Computed values

surface-fluorinated monoclinic HfO₂(-111) (F coverage: 18.3 atoms/nm²), ligand transfer F* + Al(CH3)3 → CH3* + AlF(CH3)2, which hands CH3 to a top Hf atom (originally bonded to 5 F and 3 O; already with 1 CH3 in place of as many F), lateral cell area of 1.31 nm²
functional: transition-state theory on HSE06-D3(BJ)//r2SCAN+rVV10
remark: r2SCAN+rVV10 missed its lab check on barriers; a higher saddle may lie on the way; a surface atom is also pulled from its site; the products lie above the transition state; the starting surface has a lower form; the surface is metastable, as it has a lower form
log10(rate/s⁻¹) per free site, from the gas at 1 Torr and 150 °C: -1.0
log10(rate/s⁻¹) per free site, from the gas at 1 Torr and 250 °C: -1.0
log10(rate/s⁻¹) per free site, from the gas at 1 Torr and 350 °C: -1.0
log10 of the rate constant (s⁻¹) from the adsorbed state at 150 °C: 1.3
log10 of the rate constant (s⁻¹) from the adsorbed state at 250 °C: 3.2
log10 of the rate constant (s⁻¹) from the adsorbed state at 350 °C: 4.5

NiAl (Pm-3m), randomly distributed substitutional W on Al sites, Al-site fraction 12%, overall site fraction 6.1/100
functional: PBEsol
mass per unit volume: 7.29 g/cm^3
volume change relative to the perfect crystal with the same number of lattice sites (uncertainty at least 0.5 percentage points): 2.4 %

MoF6 adsorbed on Si-terminated Mo3Si(110) precovered with 8.9 Si per nm², 1.35 nm² cell
functional: rev-vdW-DF2
remark: this method missed its lab check on clean surfaces
adsorption energy, with more negative values meaning stronger binding: -1.69 eV
ΔE_ads relative to the clean surface (positive = weaker adsorption): 0.29 eV

P-4m2 GaAlAs₂ doped with 1.4×10²¹ cm⁻³ O (6.25% of the As sites), ordered alloy, periodic array of neutral dopants, at the undoped r2SCAN lattice, site symmetry mm2, no spin-orbit coupling
functional: r2SCAN
remark: not checked against measurements; another form is close in energy, and other methods may prefer it
E_V(doped) − E_V(undoped) with the host cores aligned: -0.158 eV
unfolded spectral weight of the valence band maximum: 79 %
proportion of the VBM wavefunction residing on O: 1.8 %
E_v(minority spin) − E_v(majority spin): 0.025 eV

OH⁻-mediated Si–O bond breaking with N(CH₃)₄⁺ participation in the SiO₂ model compound Si(OH)F₂-OSi(OH)₃ in water, 3 additional explicit water molecules, 1 M preassociated etchant, associative pathway
functional: ωB97M-V/SMD//B3LYP-D4
remark: this method missed its lab check
contribution of the gas-phase electronic energy to Δ‡G at T = 25 °C: 66.3 kJ/mol
implicit solvation contribution to the free energy barrier at 25 °C: 8.8 kJ/mol
vibrational zero-point term in the activation Gibbs energy at T = 25 °C: -2.8 kJ/mol
thermal enthalpy contribution to ΔG‡ at 25 °C: -2.2 kJ/mol
-TΔS term in the Gibbs free energy barrier at 25 °C: 3.3 kJ/mol

the gas-phase dissociative electron attachment e⁻ + SiF3(hmds) → SiF2(hmds)⁻ + F, hmds: bis(trimethylsilyl)amido
functional: ωB97M-V//ωB97X-D3(BJ)
remark: not checked against measurements
0 K thermochemical threshold energy: 4.95 eV

hydroxylated (111)-oriented slab of bixbyite In₂O₃ with 3.4 bridged OH groups per nm², adsorbed product of the step O-H* + WF6 → O-WF5* + HF, θ = 0.56 nm⁻²
functional: r2SCAN on r2SCAN+rVV10 geometries
remark: the product may have lower forms
adsorbate-induced vacuum level shift relative to the adsorbate-free surface: 0.72 eV

amorphous multicomponent oxide with In, Ga and Zn cations in a mole ratio of 1:3:6, Zn atom (with a share of the trapped electrons; neighbours O at 1.99, 2.05 and 2.11 Å; nearest metal Ga at 2.41 Å; 4.47 Å from the defect) at an O vacancy holding one H (charge -1; as H on metal; the missing O was bonded to 1 Ga and 3 Zn; nearest metals Ga at 1.8 Å, Zn at 2.0 Å, Zn at 2.0 Å, Zn at 2.6 Å and In at 3.3 Å)
functional: r2SCAN
remark: a learned potential made the glass; it may ionize in a larger cell; metals trap two of the electrons, and in HSE06 such forms are almost never as stable as charge +1
defect-induced increase in the s-electron population of the atom's sphere: 0.10

C (Fd-3m), Ti on C's site, net spin 1 μB at charge +1 and 0 μB at charge 0
functional: HSE06
remark: such barriers missed their lab check, and real ones can be far lower
hole capture barrier E_b (classical, CCD, initial charge state q = 0): 0.04 eV
hole capture barrier from Marcus theory (initial charge state 0): 0.04 eV

interstitial O near the a-HfO₂/a-InGaZnO₄ interface, inside the amorphous HfO₂ film, 5.5 Å off interface 2, +2 state bonded to 2 hafnium and 1 oxygen, -2 state bonded to 3 hafnium
functional: HSE06
remark: one site in one model; its depth differs with its charge; this method missed its lab check
isotropic 17O hyperfine parameter at the most spin-polarized atom in charge state -1: -56.8 MHz

regular Si-Ge bond near the interface of SiO2 on Ge(001), 0.2 Å into the amorphous SiO2 from interface 2, total charge 0, reaction: Si-Ge + HF → Si-F + H-Ge
functional: HSE06 + transition-state theory with a kT/h prefactor
remark: one path at one site in one model; an end point may not be fully relaxed; more than one step, with one saddle converged; not checked against measurements
log10(k_rev/s⁻¹) with zero-point energy correction at 125 °C: -9.0
log10(k_rev/s⁻¹) with zero-point energy correction at 400 °C: 0.2

otherwise chlorine-terminated Ge(001) 2x1 surface, reaction CH3* + H* → CH4(g) (recombinative desorption) at the two atoms of one dimer (Ge-CH3 and Sn-H), 2.56 nm² slab cell
functional: r2SCAN+rVV10
remark: this method missed its lab check on barriers; the surface rearranged as it relaxed
activation barrier: 1.92 eV
reverse barrier from the adsorbed products: 1.46 eV

gaseous Ti(GeH3)(NMe2)2, name: bis(dimethylamido)(germyl)titanium
functional: ωB97M-V//ωB97X-D3(BJ)
remark: not checked against measurements
adiabatic electron affinity EA_ad: 0.94 eV

Pca2_1 Hf₀.₅Zr₀.₅O₂ (101) slab in vacuum (4 cation layers), c as the polar axis, Hf and Zr alternating plane by plane, 1 by 2 supercell of area 74 Å² with 1 O²⁻ shifted to its positive face from its negative face
functional: HSE06 on r2SCAN+rVV10 geometries
remark: not checked against measurements; it may have no barrier to the lower form; only metastable; the k-mesh can miss a band edge
electron affinity E_vac − E_C (bulk E_C, surface with positive bound polarization charge): 2.01 eV
depth of the bulk conduction band minimum below the vacuum level of the negative polar face: 1.99 eV

alpha-Al2O3 (R-3c), C on O's site
functional: DD-RSH-CAM
closest carbon–oxygen distance, charge state +6: 1.14 Å
carbon displacement from the lattice site in the +6 charge state: 2.13 Å
closest carbon–oxygen distance, charge state +5: 1.23 Å
carbon displacement from the lattice site in the +5 charge state: 1.71 Å

hydroxylated bixbyite Y2O3(111), with 3.1 bridging OH per nm², etch step *Y + *OH + HF(g) + HF(g) → *Y-F + HF(g) + H2O(g) (HF turning OH into H2O, with a second HF as the proton's relay), 1.94 nm² cell
functional: rev-vdW-DF2//r2SCAN+rVV10
remark: not checked against measurements; the product is barely a minimum
energy of reaction from the isolated reactants to the adsorbed products, without desorption: -2.27 eV
energy change on desorption of both gaseous products: 1.66 eV

zinc blende Si₀.₅Ge₀.₅, tantalum at the silicon position, an ordered alloy, charge 0, spin 1/2, about D2d symmetry, nucleus: Ge with 4 Si at 2.40 Å, 8.21 Å from the atom with the most spin, mean of 8 alike
functional: PBEsol on HSE06 geometries
atomic spin population (Voronoi partitioning): 0.001 electrons

hexagonal AlN (P63mc) with Bi substituting for 2.78% of the N atoms (1.3×10²¹ cm⁻³), neutral dopants in a periodic supercell, undoped r2SCAN lattice parameters, without SOC
functional: LAK on r2SCAN geometries
remark: not checked against measurements
theoretical Bi p gap-level centroid, E − E_VBM: 2.07 eV
theoretical low-energy edge of the Bi p gap level, E − E_V: 1.83 eV
theoretical Bi p gap-level top, E − E_V: 2.46 eV
degree of filling of the bismuth p level in the forbidden gap: 100 %
share on Bi of the Bi p level in the gap: 45 %

Al3Hf (I4/mmm), 0.2 at.% excess Al, D022 structure
functional: PBEsol + transition-state theory with r2SCAN vibrations
remark: the same calculation in r2SCAN missed its lab check on diffusion in compounds; a lower path may exist
E_a(Al, ⊥ c, 300 °C) for net transport, non-tracer: 1.71 eV
lg(D_⊥c/(cm²/s)) of Al, net-transport non-tracer diffusivity, T = 100 °C: -26.2
lg(D_⊥c/(cm²/s)) of Al, net-transport non-tracer diffusivity, T = 300 °C: -18.1
lg(D_⊥c/(cm²/s)) of Al, net-transport non-tracer diffusivity, T = 400 °C: -15.9

the reaction MoCp2* → Mo(cyclo[CCHCHCHCH])(Cp)* + H* on Si-terminated hexagonal MoSi2(10-11)
functional: rev-vdW-DF2
remark: a lower path, on which other bonds change too, may exist; a much lower path may exist
breaking C-H bond distance at the TS: 1.39 Å
TS imaginary mode frequency with a frozen slab (absolute value): 550 cm-1
net charge on the adsorbate at the saddle point (Bader partitioning): -0.31 e
zero-point energy contribution to the forward activation barrier: -0.18 eV

Si₃N₄ (amorphous, rearranged, with NH₂ and NH), one impact of a neutral 5 eV Cl atom, incident along the normal, aimed at a point 0.1 Å from the highest Si atom, on a line that passes 0.60 Å from H 0.7 Å above the top and 0.66 Å from N at the top, slab at 0 K
functional: r2SCAN+rVV10 on r2SCAN geometries
remark: not checked against measurements; one trajectory, not a mean; a learned potential made the glass
net reaction energy of the Cl impact, relaxed slab with Cl and all ejecta at rest, against the untouched slab and free projectile: -1.88 eV

Si(111) whose top-layer Si atoms each carry one H, etch step (*Si)2SiI2 + I(g) → (*Si)SiI3 + *Si• (I• breaking the Si-Si back bond; once the site has reacted with 1 HI), lateral cell area of 1.15 nm²
functional: r2SCAN+rVV10
remark: the path was followed in a higher electronic state
length of the newly formed Si-I bond in the product: 2.48 Å

O interstitial near the Al₂O₃/GaN(0001) interface, 3.8 Å on the Al₂O₃ side of interface 1 (Ga-face GaN(0001)/a-Al₂O₃), bonded to 2 Al + 1 O at charge 0 and to 3 Al at charge -2
functional: HSE06
remark: one site in one model
total spin moment in charge state -1: 1 μ_B
length of the shortest bond formed by the O atom, with Al, charge state -1: 1.841 Å
IAO-based partial atomic charge on O at total charge -1: -0.66 e
highest Hirshfeld atomic spin density, on O, q = -1: 0.51 μ_B

an Al vacancy near the interface of pseudomorphic Al0.5Ga0.5N on GaN(0001), 4.1 Å into the Al0.5Ga0.5N from interface 1, the Ga face, (0001), of GaN against Al0.5Ga0.5N, at a site bonded to 4 N
functional: HISS
remark: one site in one model; the same calculation in HSE06 missed its lab check
E(0/-1) − E_V, with E_V of GaN: 1.69 eV
E(-1/-2) − E_V, with E_V of GaN: 2.24 eV
E(-2/-3) − E_V, with E_V of GaN: 2.58 eV